Simulation summary

Within MACE-MPA-0 (machine-learned potential), HgCdSe2 (space group P-4m2) is found to have a shear modulus (Hill average) of 12.86 GPa, a Young's modulus (Hill average) of 34.73 GPa, an energy relative to the P3m1 structure of 1.36 meV/atom, a Poisson's ratio (Hill average) of 0.351, a longitudinal speed of sound in a polycrystal of 2.963 km/s and a transverse speed of sound in a polycrystal of 1.421 km/s.